First-principles data

MgAl2O4 spinel (Fd-3m) by r²SCAN => bulk modulus B 204 GPa [lab value: bulk modulus = 196.9 GPa (adiabatic)]
Mo5Nb2Ta (I4/mmm, tetragonal) by GGA-PBEsol => bulk modulus B 247 GPa
Ag2AlGaS2Te2 (C2) by PET-OMat-S (machine-learned potential) => bulk modulus B 44 GPa
SnHfO4 (Cmmm, orthorhombic) by SevenNet-0 (machine-learned potential) => bulk modulus B 182 GPa
Sc3As2S (P-3m1) by PET-MAD-S 1.6 (machine-learned potential) => bulk modulus B 85 GPa
Zn2Cd3MgTe5S (Cm, monoclinic) by PET-OMat-S (machine-learned potential) => bulk modulus B 38 GPa
Ge3C (R-3m) by GGA-PBEsol => bulk modulus B 93 GPa
ZrTiV2N4 (R-3m) by GGA-PBEsol => bulk modulus B 305 GPa
BaIr4Si4 (I4/m) by SevenNet-l3i5 (machine-learned potential) => bulk modulus B 147 GPa
Zr2MoGe2 (P4/mbm) by r²SCAN => bulk modulus B 162 GPa
Zn3SSeTe (Imm2, orthorhombic) by GGA-PBEsol => bulk modulus B 63 GPa
Rb2ZnAsH (P21/m) by PET-OMat-S (machine-learned potential) => bulk modulus B 17 GPa
C16N8H48BrCl3 (P1, triclinic) by r²SCAN => bulk modulus B 12 GPa
Nb3Se2 (I4/mmm, tetragonal) by LDA => bulk modulus B 79 GPa
Ga3Al3P2As4 (Pmm2) by PET-MAD-S 1.6 (machine-learned potential) => bulk modulus B 70 GPa
SnYSbO6 (P-31m, trigonal) by SevenNet-0 (machine-learned potential) => bulk modulus B 114 GPa
BiLa3O3 (C2/m, monoclinic) by MACE-MPA-0 (machine-learned potential) => bulk modulus B 73 GPa
Mn9SiGe2 (P-3m1) by GGA-PBEsol => bulk modulus B 225 GPa
Sr6IrRhC6P4N2 (Pm) by GGA-PBEsol => bulk modulus B 32 GPa
InNi4Pd (F-43m, cubic) by GGA-PBEsol => bulk modulus B 193 GPa
HfCa6Se5S3 (Fmm2, orthorhombic) by GGA-PBEsol => bulk modulus B 49 GPa
ordered CaAuAs0.5Sb0.5 (P3m1, trigonal) by GGA-PBEsol => bulk modulus B 57 GPa
WMo4S5Se5 (Cm) by SevenNet-0+D3(BJ) (machine-learned potential) => bulk modulus B 53 GPa
Hf3VAl2C2 (P3m1) by PET-OMat-S (machine-learned potential) => bulk modulus B 142 GPa
In3Ga3S2Te4 (Cm) by PET-MAD-S 1.6+D3(BJ) (machine-learned potential) => bulk modulus B 22 GPa
AgScSrSSe2 (Cmcm, orthorhombic) by PET-OMat-S (machine-learned potential) => bulk modulus B 51 GPa
BiLaO2Te (P2_1/m, monoclinic) by SevenNet-0 (machine-learned potential) => bulk modulus B 59 GPa
SnSc4C2Se (P-6m2, hexagonal) by PET-MAD-S 1.6 (machine-learned potential) => bulk modulus B 91 GPa
AlBa2LiS4 (P2_1/m, monoclinic) by PET-OMat-S (machine-learned potential) => bulk modulus B 42 GPa
Ni3CuRhTa (R3m, rhombohedral) by GGA-PBEsol => bulk modulus B 251 GPa
LaBaS2F (P4/nmm, tetragonal) by GGA-PBEsol => bulk modulus B 55 GPa
Sc5Ir4In (P4/mmm) by PET-OMat-S (machine-learned potential) => bulk modulus B 110 GPa